DFT results

At the r2SCAN level, Mg-doped tetragonal (P42/nmc) ZrO₂ with Mg on 6.25% of cation sites and compensating vacancies on 3.12% of O sites (in-plane lattice fixed to the polar phase's (001) plane at 0% biaxial strain, most stable orientation of this phase, one Zr₃₀Mg₂O₆₂ special quasirandom structure) (remark: not checked against measurements; the tetragonal cell is distorted, and is tetragonal only on average) shows a shortest edge of the pseudocubic cell of 5.077 Å, a middle edge of the pseudocubic cell of 5.086 Å and a longest edge of the pseudocubic cell of 5.257 Å.

At the r²SCAN+rVV10 level, 75 cat% Zr-doped t-HfO₂ (P42/nmc) with dopants filling, one after another, neighboring cation layers normal to the polar-phase a axis (no applied stress or strain, modeled with a Zr₂₄Hf₈O₆₄ cell) shows a shortest edge of the pseudocubic cell of 5.073 Å, a middle edge of the pseudocubic cell of 5.073 Å and a longest edge of the pseudocubic cell of 5.195 Å.

At the LDA level, Ni-doped tetragonal (P42/nmc) ZrO₂ with Ni on 9.38% of cation sites and compensating vacancies on 4.69% of O sites (zero external stress, random alloy modelled by one Zr₂₉Ni₃O₆₁ SQS) (remark: not checked against measurements) shows a shortest edge of the pseudocubic cell of 5.011 Å, a middle edge of the pseudocubic cell of 5.043 Å and a longest edge of the pseudocubic cell of 5.050 Å.

At the PBEsol level, antipolar Pbca-ZrO₂ with 6.25% of the host cations replaced by iron and 1.56% of the oxygen sites left vacant to compensate (zero external stress, random alloy modelled by one Zr₃₀Fe₂O₆₃ SQS) (remark: not checked against measurements) shows a shortest edge of the pseudocubic cell of 5.016 Å, a middle edge of the pseudocubic cell of 5.074 Å and a longest edge of the pseudocubic cell of 5.229 Å.

According to LDA, Y-doped monoclinic HfO₂ (P21/c) with Y on 6.25% of cation sites and charge-compensating vacancies on 1.56% of O sites (in-plane lattice fixed to the polar phase's (111) plane at +1% biaxial strain, most stable orientation of this phase, one Hf₃₀Y₂O₆₃ special quasirandom structure) (remark: not checked against measurements) has a shortest edge of the pseudocubic cell of 4.887 Å, a middle edge of the pseudocubic cell of 5.033 Å and a longest edge of the pseudocubic cell of 5.251 Å.

At the HSE06 level, P42/nmc HfO₂ containing 12.5 cation% Y, 6.25 cation% Ce and compensating vacancies on 3.12% of O sites (zero external stress, random alloy modelled by one Hf₂₆Y₄Ce₂O₆₂ SQS) (remark: not checked against measurements; the tetragonal cell is distorted, and is tetragonal only on average) shows a shortest edge of the pseudocubic cell of 5.122 Å, a middle edge of the pseudocubic cell of 5.145 Å and a longest edge of the pseudocubic cell of 5.209 Å.

According to r2SCAN, Ti-doped antipolar orthorhombic Pbca Hf₀.₅Zr₀.₅O₂ with 12.5% of the cation sites occupied by Ti (zero external stress, random alloy modelled by one Hf₁₄Zr₁₄Ti₄O₆₄ SQS) (remark: not checked against measurements) has a shortest edge of the pseudocubic cell of 4.985 Å, a middle edge of the pseudocubic cell of 5.050 Å and a longest edge of the pseudocubic cell of 5.214 Å.

According to HSE06, P42/nmc ZrO₂ containing 6.25 cation% La, 3.12 cation% Si and compensating vacancies on 1.56% of O sites (zero external stress, random alloy modelled by one Zr₂₉La₂SiO₆₃ SQS) (remark: not checked against measurements) has a shortest edge of the pseudocubic cell of 5.113 Å, a middle edge of the pseudocubic cell of 5.113 Å and a longest edge of the pseudocubic cell of 5.197 Å.

At the PBEsol level, non-polar orthorhombic (Pbcn) HfO2 with Ce on 6.25% of the cation sites, with the dopants filling adjacent cation planes in turn, normal to the polar phase's b axis (stress-free, Hf30Ce2O64 cell) shows a shortest edge of the pseudocubic cell of 4.944 Å, a middle edge of the pseudocubic cell of 5.215 Å and a longest edge of the pseudocubic cell of 5.706 Å.

According to PBEsol, monoclinic (P21/c) ZrO2 with Ti on 6.25% of the cation sites (clamped to the polar phase's (001) plane at 0% biaxial strain, in its own lowest orientation, one quasi-random Zr30Ti2O64 cell) (remark: not checked against measurements) has a shortest edge of the pseudocubic cell of 5.030 Å, a middle edge of the pseudocubic cell of 5.249 Å and a longest edge of the pseudocubic cell of 5.266 Å.

According to r2SCAN, non-polar orthorhombic (Pbcn) HfO2 with Ge on 37.5% of the cation sites (stress-free, one quasi-random Hf20Ge12O64 cell) (remark: not checked against measurements) has a shortest edge of the pseudocubic cell of 4.749 Å, a middle edge of the pseudocubic cell of 5.022 Å and a longest edge of the pseudocubic cell of 5.534 Å.

According to r²SCAN+rVV10, monoclinic (P21/c) HfO2 with Si on 6.25% of the cation sites (clamped to the polar phase's (111) plane at -1% biaxial strain, in its own lowest orientation, one quasi-random Hf30Si2O64 cell) (remark: not checked against measurements; the monoclinic phase is strongly distorted) has a shortest edge of the pseudocubic cell of 5.003 Å, a middle edge of the pseudocubic cell of 5.138 Å and a longest edge of the pseudocubic cell of 5.364 Å.

At the r²SCAN+rVV10 level, polar orthorhombic Hf₀.₅Zr₀.₅O₂ (space group 29) with a cation-site Si fraction of 6.25% (in-plane lattice fixed to the polar phase's (001) plane at +1% biaxial strain, most stable orientation of this phase, one Hf₁₅Zr₁₅Si₂O₆₄ special quasirandom structure) (remark: not checked against measurements) shows a shortest edge of the pseudocubic cell of 5.000 Å, a middle edge of the pseudocubic cell of 5.073 Å and a longest edge of the pseudocubic cell of 5.347 Å.

At the r2SCAN level, P21/c Hf₀.₅Zr₀.₅O₂ (in-plane lattice fixed to the polar phase's (001) plane at +1% biaxial strain, most stable orientation of this phase, one Hf₁₆Zr₁₆O₆₄ special quasirandom structure) (remark: not checked against measurements) shows a shortest edge of the pseudocubic cell of 5.101 Å, a middle edge of the pseudocubic cell of 5.255 Å and a longest edge of the pseudocubic cell of 5.319 Å.

At the r²SCAN+rVV10 level, non-polar orthorhombic (Pbcn) HfO2 with La on 6.25% of the cation sites and compensating vacancies on 1.56% of the O sites, with the dopants filling adjacent cation planes in turn, normal to the polar phase's c axis (no applied stress or strain, modeled with a Hf₃₀La₂O₆₃ cell) (remark: not checked against measurements) shows a shortest edge of the pseudocubic cell of 4.963 Å, a middle edge of the pseudocubic cell of 5.213 Å and a longest edge of the pseudocubic cell of 5.666 Å.

At the PBEsol level, Lu/Nb co-substituted HfO₂ (monoclinic, P21/c) with cation fractions of 3.12% and 3.12%, respectively (zero external stress, random alloy modelled by one Hf₃₀LuNbO₆₄ SQS) (remark: not checked against measurements) shows a shortest edge of the pseudocubic cell of 5.100 Å, a middle edge of the pseudocubic cell of 5.177 Å and a longest edge of the pseudocubic cell of 5.273 Å.

At the r2SCAN level, antipolar orthorhombic (Pbca) ZrO2 with Gd on 6.25% of the cation sites and compensating vacancies on 1.56% of the O sites (clamped to the polar phase's (111) plane at +2% biaxial strain, in its own lowest orientation, one quasi-random Zr30Gd2O63 cell) (remark: not checked against measurements) shows a shortest edge of the pseudocubic cell of 5.121 Å, a middle edge of the pseudocubic cell of 5.171 Å and a longest edge of the pseudocubic cell of 5.319 Å.

According to LDA, monoclinic (P21/c) HfO2 with Sm on 12.5% of the cation sites and compensating vacancies on 3.12% of the O sites (stress-free, one quasi-random Hf28Sm4O62 cell) (remark: not checked against measurements) has a shortest edge of the pseudocubic cell of 5.111 Å, a middle edge of the pseudocubic cell of 5.174 Å and a longest edge of the pseudocubic cell of 5.256 Å.

At the PBEsol level, Ga-doped monoclinic ZrO₂ (P21/c) with Ga on 6.25% of cation sites and charge-compensating vacancies on 1.56% of O sites (in-plane lattice fixed to the polar phase's (001) plane at -3% biaxial strain, most stable orientation of this phase, one Zr₃₀Ga₂O₆₃ special quasirandom structure) (remark: not checked against measurements) shows a shortest edge of the pseudocubic cell of 4.890 Å, a middle edge of the pseudocubic cell of 5.090 Å and a longest edge of the pseudocubic cell of 5.418 Å.

According to PBEsol, Y-doped monoclinic Hf₀.₅Zr₀.₅O₂ (P21/c) with Y on 6.25% of cation sites and charge-compensating vacancies on 1.56% of O sites (in-plane lattice fixed to the polar phase's (001) plane at -1% biaxial strain, most stable orientation of this phase, one Hf₁₅Zr₁₅Y₂O₆₃ special quasirandom structure) (remark: not checked against measurements) has a shortest edge of the pseudocubic cell of 4.999 Å, a middle edge of the pseudocubic cell of 5.201 Å and a longest edge of the pseudocubic cell of 5.347 Å.

According to r²SCAN+rVV10, antipolar Pbca-Hf₀.₅Zr₀.₅O₂ with 12.5% of the host cations replaced by antimony and 3.12% of the oxygen sites left vacant to compensate (zero external stress, random alloy modelled by one Hf₁₄Zr₁₄Sb₄O₆₂ SQS) (remark: not checked against measurements) has a shortest edge of the pseudocubic cell of 5.063 Å, a middle edge of the pseudocubic cell of 5.118 Å and a longest edge of the pseudocubic cell of 5.252 Å.

At the r2SCAN level, Gd-doped tetragonal (P42/nmc) Hf₀.₅Zr₀.₅O₂ with Gd on 6.25% of cation sites and compensating vacancies on 1.56% of O sites (in-plane lattice fixed to the polar phase's (001) plane at +1% biaxial strain, most stable orientation of this phase, one Hf₁₅Zr₁₅Gd₂O₆₃ special quasirandom structure) (remark: not checked against measurements; the tetragonal cell is distorted, and is tetragonal only on average) shows a shortest edge of the pseudocubic cell of 5.098 Å, a middle edge of the pseudocubic cell of 5.121 Å and a longest edge of the pseudocubic cell of 5.337 Å.

According to LDA, monoclinic (P21/c) ZrO₂ with Ta on 12.5% of cation sites and N on 6.25% of anion sites (zero external stress, random alloy modelled by one Zr₂₈Ta₄O₆₀N₄ SQS) (remark: not checked against measurements) has a shortest edge of the pseudocubic cell of 5.071 Å, a middle edge of the pseudocubic cell of 5.149 Å and a longest edge of the pseudocubic cell of 5.244 Å.

At the PBEsol level, Ce-doped antipolar orthorhombic Pbca Hf₀.₅Zr₀.₅O₂ with 6.25% of the cation sites occupied by Ce (in-plane lattice fixed to the polar phase's (001) plane at +1% biaxial strain, most stable orientation of this phase, one Hf₁₅Zr₁₅Ce₂O₆₄ special quasirandom structure) (remark: not checked against measurements) shows a shortest edge of the pseudocubic cell of 4.998 Å, a middle edge of the pseudocubic cell of 5.112 Å and a longest edge of the pseudocubic cell of 5.313 Å.